Si-C bond oxidation in Si(OSiH3)2(OH)-CH3 (cluster model of a low-k organosilicate) by HO2⁻, aqueous phase (explicit solvation by 3 extra waters, 1 molar etchant, oxidation in more than one elementary step) was studied in LC-ωPBE-D3(BJ)/SMD//B3LYP-D4 (remark: this method missed its lab check), where its Gibbs free energy of association of the separated reactants into the reactant complex at 25 °C equals -5.7 kJ/mol, its free energy of the Si–O bond-forming transition state TS1 relative to the isolated reactants at 25 °C equals 42.4 kJ/mol, its G_rel of the intermediate (adduct, 25 °C, separated reactants as reference) equals 30.8 kJ/mol, its relative Gibbs free energy of transition state 2 vs. separated reactants, C–O bond forming, Si–C and O–O bonds breaking and H transfer, at 25 °C equals 153.4 kJ/mol and its ΔG(separated reactants → product complex) at 25 °C equals -342.7 kJ/mol.

Within LC-ωPBE-D3(BJ)/SMD//B3LYP-D4, the cleavage, in aqueous solution, of the Si-O bond of the cluster Si(CH3)(OH)2-OSi(OH)3 modelling a low-k organosilicate, by HO2⁻ with an unbroken O-O bond (3 additional explicit water molecules, 1 M etchant, associative mechanism) (remark: this method missed its lab check) is found to have a Gibbs free energy of association of the separated reactants into the reactant complex at 25 °C of -15.9 kJ/mol, a free energy of the Si–O bond-forming transition state TS1 relative to the isolated reactants at 25 °C of 25.9 kJ/mol, a G_rel of the intermediate (adduct, 25 °C, separated reactants as reference) of 17.7 kJ/mol, a Gibbs free energy of TS2 (Si–O bond cleavage with H transfer) relative to the separated reactants at 25 °C of 57.6 kJ/mol and a ΔG(separated reactants → product complex) at 25 °C of 11.5 kJ/mol.

Within PBE0-D3(BJ)/SMD//B3LYP-D4, Ge–O bond cleavage in Ge(OH)-OGeOH (a cluster model of GeO) by H3PO4 in aqueous solution (3 additional explicit water molecules, 1 M etchant, associative mechanism) (remark: this method missed its lab check) is found to have a Gibbs free energy of association of the separated reactants into the reactant complex at 25 °C of 7.3 kJ/mol, a Gibbs free energy of the first intermediate (adduct) relative to the separated reactants at 25 °C of -23.1 kJ/mol, a free energy of intermediate 2 (an adduct) with respect to the isolated reactants at 25 °C of -22.7 kJ/mol and a ΔG(separated reactants → product complex) at 25 °C of -12.8 kJ/mol.

OH⁻ attack on cluster-modeled low-k organosilicate (Si(CH3)(OH)2-CH3) in water with Si-C bond rupture (3 additional explicit water molecules, 1 M etchant, associative mechanism) was studied in r²SCAN-D4/SMD//B3LYP-D4 (remark: this method missed its lab check), where its Gibbs free energy of association of the separated reactants into the reactant complex at 25 °C equals -5.1 kJ/mol, its free energy of the Si–O bond-forming transition state TS1 relative to the isolated reactants at 25 °C equals 62.9 kJ/mol, its G_rel of the intermediate (adduct, 25 °C, separated reactants as reference) equals 56.1 kJ/mol, its Gibbs energy at 25 °C of the second transition state, where the Si–C bond is cleaved and hydrogen is transferred, referenced to infinitely separated reactants equals 131.8 kJ/mol and its ΔG(separated reactants → product complex) at 25 °C equals -100.9 kJ/mol.

Within PBE0-D3(BJ)/SMD//B3LYP-D4, the aqueous cleavage of the Si-N bond of Si(CH3)2(NH2)-NHSiH3 (a cluster model of SiCN) by F⁻ with NH4⁺ (3 further explicit waters, etchant at 1 mol/L, its parts already together, associative path) (remark: this method missed its lab check) is found to have a Gibbs free energy of association of the separated reactants into the reactant complex at 25 °C of 12.7 kJ/mol, a relative Gibbs energy of TS1 (Si-F bond forming and H transfer, 25 °C, separated reactants taken as zero) of 63.0 kJ/mol, a G_rel of the intermediate (adduct, 25 °C, separated reactants as reference) of 40.7 kJ/mol and a ΔG(separated reactants → product complex) at 25 °C of -16.6 kJ/mol.

Within ωB97M-V/SMD//B3LYP-D4, the aqueous scission of the germanium–oxygen bond in GeCl(OH)2-OGeH3 (a molecular model for GeO2) by HF in the presence of H3O⁺ (explicit solvation by 3 extra waters, 1 molar etchant in preassociated form, associative channel) (remark: this method missed its lab check) is found to have a Gibbs free energy of association of the separated reactants into the reactant complex at 25 °C of 19.3 kJ/mol.

the rupture of the Si–H bond in Si(OH)3-H by hydrolysis in aqueous medium with H3PO4 as promoter (3 additional explicit water molecules, 1 M etchant, associative mechanism) was studied in r²SCAN-D4/SMD//B3LYP-D4 (remark: this method missed its lab check), where its Gibbs free energy of association of the separated reactants into the reactant complex at 25 °C equals 11.3 kJ/mol, its G_rel of the intermediate (adduct, 25 °C, separated reactants as reference) equals 56.9 kJ/mol, its free energy of the second transition state (Si–H bond breaking with 4 hydrogen transfers) with respect to the isolated reactants at 25 °C equals 79.9 kJ/mol and its ΔG(separated reactants → product complex) at 25 °C equals -61.8 kJ/mol.

Within PBE0-D3(BJ)/SMD//B3LYP-D4, rupture of the silicon–oxygen bond of the low-k organosilicate model compound Si(CH3)(OH)2-OSiH3 by HF in an aqueous medium (etchant 1 mol dm⁻³, 1 additional explicit solvent water, associative mechanism) (remark: this method missed its lab check) is found to have a Gibbs free energy of association of the separated reactants into the reactant complex at 25 °C of 16.4 kJ/mol, a Gibbs energy change at 25 °C on going from the separated reactants to transition state 1 (Si-F formation accompanied by 2 H transfers) of 88.9 kJ/mol, a G_rel of the intermediate (adduct, 25 °C, separated reactants as reference) of 62.3 kJ/mol, a ΔG(TS2, Si–O cleavage + 2 H transfers) vs. separated reactants at 25 °C of 79.6 kJ/mol and a ΔG(separated reactants → product complex) at 25 °C of 4.1 kJ/mol.

the aqueous cleavage of the Si-Si bond of Si(OH)3-SiH2PH2 (a cluster model of phosphorus-doped silicon) by F⁻ (3 further explicit waters, etchant at 1 mol/L, associative path) was studied in r²SCAN-D4/SMD//B3LYP-D4 (remark: this method missed its lab check), where its Gibbs free energy of association of the separated reactants into the reactant complex at 25 °C equals 3.4 kJ/mol, its free energy of the Si–F bond-forming transition state TS1 relative to the isolated reactants at 25 °C equals 34.0 kJ/mol, its G_rel of the intermediate (adduct, 25 °C, separated reactants as reference) equals 27.4 kJ/mol, its ΔG(TS2) vs. separated reactants (Si-Si breaks, H transfer, 25 °C) equals 45.2 kJ/mol and its ΔG(separated reactants → product complex) at 25 °C equals -81.2 kJ/mol.

the nucleophilic cleavage by F⁻ of the Si–N bond in the Si(NH2)3-NH2 cluster model of Si3N4 in aqueous media (etchant 1 mol dm⁻³, 1 additional explicit solvent water, associative mechanism) was studied in ωB97M-V/SMD//B3LYP-D4 (remark: this method missed its lab check; with so few waters the separated reactants lie too high, so the etchant seems too reactive), where its Gibbs free energy of association of the separated reactants into the reactant complex at 25 °C equals 19.3 kJ/mol, its free energy of the Si–F bond-forming transition state TS1 relative to the isolated reactants at 25 °C equals 46.5 kJ/mol, its Gibbs free energy of the first intermediate (adduct) relative to the separated reactants at 25 °C equals 27.6 kJ/mol, its Gibbs free energy of the second transition state (H transfer) relative to the separated reactants at 25 °C equals 30.3 kJ/mol, its free energy of intermediate 2 (an adduct) with respect to the isolated reactants at 25 °C equals 27.2 kJ/mol and its ΔG(TS3, Si–N cleavage) vs. separated reactants at 25 °C equals 54.5 kJ/mol.

Within ωB97M-V/C-PCM//B3LYP-D4, the acid hydrolysis of the Si–Cl bond in Si(SiH3)3–Cl (a cluster model of halogen-etched silicon) by H3O⁺ in aqueous solution (1 further explicit water, etchant at 1 mol/L, direct path with no adduct) (remark: this method missed its lab check; with so few waters the separated reactants lie too high, so the etchant seems too reactive) is found to have a Gibbs free energy of association of the separated reactants into the reactant complex at 25 °C of 36.8 kJ/mol.

the aqueous cleavage of the Si-C bond of Si(OH)3-CH3 (a cluster model of a low-k organosilicate) by OH⁻ (2 further explicit waters, etchant at 1 mol/L, associative path) was studied in r²SCAN-D4/SMD//B3LYP-D4 (remark: this method missed its lab check), where its Gibbs free energy of association of the separated reactants into the reactant complex at 25 °C equals -13.9 kJ/mol, its free energy of the Si–O bond-forming transition state TS1 relative to the isolated reactants at 25 °C equals 36.9 kJ/mol, its G_rel of the intermediate (adduct, 25 °C, separated reactants as reference) equals 27.6 kJ/mol, its Gibbs energy at 25 °C of the second transition state, where the Si–C bond is cleaved and hydrogen is transferred, referenced to infinitely separated reactants equals 113.0 kJ/mol and its ΔG(separated reactants → product complex) at 25 °C equals -104.2 kJ/mol.

Within DLPNO-CCSD(T)/CBS//B3LYP-D4 plus ωB97M-V/SMD solvation, the aqueous cleavage of the Si-H bond of SiF3-H by F⁻ with NH4⁺ (explicit solvation by 3 extra waters, 1 molar etchant in preassociated form, associative channel) (remark: this method missed its lab check) is found to have a Gibbs free energy of association of the separated reactants into the reactant complex at 25 °C of 32.0 kJ/mol, a Gibbs free energy of the first intermediate (adduct) relative to the separated reactants at 25 °C of -26.7 kJ/mol, a ΔG(separated reactants → transition state 2) for forming the Si–O bond at 25 °C of -7.9 kJ/mol, a free energy of intermediate 2 (an adduct) with respect to the isolated reactants at 25 °C of -8.9 kJ/mol, a Gibbs energy of the third transition state relative to the separated reactants (Si-H breaks and 3 H transfers, 25 °C) of 51.7 kJ/mol and a ΔG(separated reactants → product complex) at 25 °C of -116.1 kJ/mol.

Within LC-ωPBE-D3(BJ)/SMD//B3LYP-D4, the wet-etch reaction in which aqueous NH2O⁻ breaks the Ge-Ge bond of germanium modeled as a GeH(GeH3)(OH)-GeH3 cluster (3 additional explicit water molecules, 1 M etchant, associative mechanism) (remark: this method missed its lab check) is found to have a Gibbs free energy of association of the separated reactants into the reactant complex at 25 °C of 4.7 kJ/mol, a Gibbs free energy of the first intermediate (adduct) relative to the separated reactants at 25 °C of 13.5 kJ/mol, a second-intermediate free energy referenced to the free reactants (bond broken, entering group bonded to the centre, 25 °C) of 64.0 kJ/mol, a ΔG(TS3, H transfer) vs. separated reactants at 25 °C of 82.2 kJ/mol and a ΔG(separated reactants → product complex) at 25 °C of 10.7 kJ/mol.

Within ωB97M-V/C-PCM//B3LYP-D4, the aqueous cleavage of the Si-N bond of Si(NH2)(OH)2-N(SiH3)2 (a cluster model of silicon nitride) by two HF (3 further explicit waters, etchant at 1 mol/L, its parts already together, associative path) (remark: this method missed its lab check) is found to have a Gibbs free energy of association of the separated reactants into the reactant complex at 25 °C of -5.0 kJ/mol, a free energy of the Si–F bond-forming transition state TS1 relative to the isolated reactants at 25 °C of 15.4 kJ/mol, a Gibbs free energy of the first intermediate (adduct) relative to the separated reactants at 25 °C of -21.1 kJ/mol, a free energy of the Si–F bond-forming/H-transfer transition state TS2 at 25 °C relative to the reactants at infinite separation of 9.6 kJ/mol, a free energy of intermediate 2 (an adduct) with respect to the isolated reactants at 25 °C of -5.4 kJ/mol and a G(TS3, 2 H transfers) − ΣG(isolated reactants) at 25 °C of -0.5 kJ/mol.

Within PBE0-D3(BJ)/SMD//B3LYP-D4, water-induced Sn–O bond scission in aqueous Sn(OH)3-OSn(OH)3 (a molecular model of SnO2) (hydrolysis in pure water, 4 additional explicit water molecules) (remark: this method missed its lab check; includes the metal's uptake of water; the metal may hold too few waters; forms with a further bridge, which can be much lower, were left out) is found to have a Gibbs free energy of association of the separated reactants into the reactant complex at 25 °C of -86.8 kJ/mol, a ΔG(TS) relative to separated reactants (Sn–O bond breaking, H transfer, 25 °C) of -47.4 kJ/mol and a ΔG(separated reactants → product complex) at 25 °C of -60.3 kJ/mol.

Within ωB97M-V/SMD//B3LYP-D4, the Si–O bond cleavage of Si(OH)3–OSi(CH3)3 by the F⁻ anion in aqueous solution (cluster model of a silylated oxide or low-k dielectric film) (3 additional explicit water molecules, 1 M etchant, associative mechanism) (remark: this method missed its lab check) is found to have a Gibbs free energy of association of the separated reactants into the reactant complex at 25 °C of 13.4 kJ/mol, a free energy of the Si–F bond-forming transition state TS1 relative to the isolated reactants at 25 °C of 50.2 kJ/mol, a G_rel of the intermediate (adduct, 25 °C, separated reactants as reference) of 36.6 kJ/mol, a Gibbs energy of the Si–O cleavage transition state (TS2) at 25 °C measured from the reactants at infinite separation of 75.6 kJ/mol and a ΔG(separated reactants → product complex) at 25 °C of 39.9 kJ/mol.

Within DLPNO-CCSD(T)/CBS//B3LYP-D4 plus ωB97M-V/SMD solvation, aqueous Si–Si bond cleavage in SiH(OH)2-SiH3 (a cluster model of silicon) by H2O with the assistance of NH3 (3 additional explicit water molecules, 1 M etchant, associative mechanism) (remark: this method missed its lab check) is found to have a Gibbs free energy of association of the separated reactants into the reactant complex at 25 °C of 19.0 kJ/mol, a Gibbs free energy of the first intermediate (adduct) relative to the separated reactants at 25 °C of 60.3 kJ/mol, a free energy of intermediate 2 (an adduct) with respect to the isolated reactants at 25 °C of 51.6 kJ/mol, a G(TS3) − G(separated reactants), Si–Si breaks, 25 °C of 59.0 kJ/mol, a G_rel of intermediate 3 (bond cleaved, new substituent on the central atom, 25 °C, zero at isolated reactants) of 24.8 kJ/mol and a fourth transition-state free energy with respect to infinitely separated reactants (hydrogen transfer, 25 °C) of 29.9 kJ/mol.

Within LC-ωPBE-D3(BJ)/SMD//B3LYP-D4, the aqueous cleavage of the Si-O bond of Si(OH)3-OAs(OH)2 (a cluster model of arsenic-doped oxide) by OH⁻ with N(CH3)4⁺ (3 further explicit waters, etchant at 1 mol/L, its parts already together, associative path) (remark: this method missed its lab check) is found to have a Gibbs free energy of association of the separated reactants into the reactant complex at 25 °C of -20.0 kJ/mol, a relative Gibbs energy of TS1 (Si-O bond forming and H transfer, 25 °C, separated reactants taken as zero) of 21.6 kJ/mol, a G_rel of the intermediate (adduct, 25 °C, separated reactants as reference) of 6.1 kJ/mol, a Gibbs energy of the Si–O cleavage transition state (TS2) at 25 °C measured from the reactants at infinite separation of 18.0 kJ/mol and a ΔG(separated reactants → product complex) at 25 °C of -19.7 kJ/mol.

the aqueous cleavage of the Si-O bond of Si(CH2CH2CF3)(OH)2-OSiH3 (a cluster model of a low-k film or a silane's monolayer) by water (3 further explicit waters, in pure water, associative path) was studied in LC-ωPBE-D3(BJ)/SMD//B3LYP-D4 (remark: this method missed its lab check), where its Gibbs free energy of association of the separated reactants into the reactant complex at 25 °C equals 11.9 kJ/mol, its G_rel of the intermediate (adduct, 25 °C, separated reactants as reference) equals 104.5 kJ/mol and its ΔG(separated reactants → product complex) at 25 °C equals 28.6 kJ/mol.

Si(OH)F2-NHSiH3 + HO2⁻ (O-O intact) in aqueous solution, Si-N bond cleavage (silicon nitride cluster model) (3 additional explicit water molecules, 1 M etchant, associative mechanism) was studied in r²SCAN-D4/SMD//B3LYP-D4 (remark: this method missed its lab check), where its Gibbs free energy of association of the separated reactants into the reactant complex at 25 °C equals -31.0 kJ/mol, its free energy of the Si–O bond-forming transition state TS1 relative to the isolated reactants at 25 °C equals 7.8 kJ/mol, its Gibbs free energy of the first intermediate (adduct) relative to the separated reactants at 25 °C equals -36.2 kJ/mol, its free energy of intermediate 2 (an adduct) with respect to the isolated reactants at 25 °C equals -4.9 kJ/mol, its ΔG(TS3, H transfer) vs. separated reactants at 25 °C equals 0.0 kJ/mol and its Gibbs energy of the third reaction intermediate (adduct) minus the summed Gibbs energies of the individual reactants at 25 °C equals 3.1 kJ/mol.

Si-Cl bond cleavage in Si(SiH3)3-Cl (cluster model of halogen-etched Si) by aqueous HF2⁻ (3 additional explicit water molecules, 1 M etchant, associative mechanism) was studied in DLPNO-CCSD(T)/CBS//B3LYP-D4 plus ωB97M-V/SMD solvation (remark: this method missed its lab check), where its Gibbs free energy of association of the separated reactants into the reactant complex at 25 °C equals 24.8 kJ/mol, its free energy of the Si–F bond-forming transition state TS1 relative to the isolated reactants at 25 °C equals 25.0 kJ/mol, its G_rel of the intermediate (adduct, 25 °C, separated reactants as reference) equals -3.5 kJ/mol and its ΔG(separated reactants → product complex) at 25 °C equals -20.6 kJ/mol.

water attack facilitated by NH3(aq) on the SiN_x model cluster Si(NH2)2F-N(SiH3)2 with rupture of the Si–N bond (3 additional explicit water molecules, 1 M etchant, associative mechanism) was studied in ωB97M-V/SMD//B3LYP-D4 (remark: this method missed its lab check), where its Gibbs free energy of association of the separated reactants into the reactant complex at 25 °C equals 30.2 kJ/mol, its free energy of the Si–O bond-forming transition state TS1 relative to the isolated reactants at 25 °C equals 46.6 kJ/mol, its Gibbs free energy of the first intermediate (adduct) relative to the separated reactants at 25 °C equals 39.0 kJ/mol, its free energy of intermediate 2 (an adduct) with respect to the isolated reactants at 25 °C equals 26.9 kJ/mol, its Gibbs energy of the third reaction intermediate (adduct) minus the summed Gibbs energies of the individual reactants at 25 °C equals -9.3 kJ/mol and its Gibbs free energy of the fourth intermediate (adduct) relative to the separated reactants at 25 °C equals 38.4 kJ/mol.

Within LC-ωPBE-D3(BJ)/SMD//B3LYP-D4, the aqueous cleavage of the In-As bond of In(OH)2(H2O)-AsH2 (a cluster model of InAs) by water (3 further explicit waters, in pure water, hydrolysis) (remark: this method missed its lab check; includes the metal's uptake of water; the metal may hold too few waters) is found to have a Gibbs free energy of association of the separated reactants into the reactant complex at 25 °C of -6.3 kJ/mol, a Gibbs energy of the In–As cleavage transition state (TS2) at 25 °C measured from the reactants at infinite separation of 40.4 kJ/mol and a ΔG(separated reactants → product complex) at 25 °C of 32.3 kJ/mol.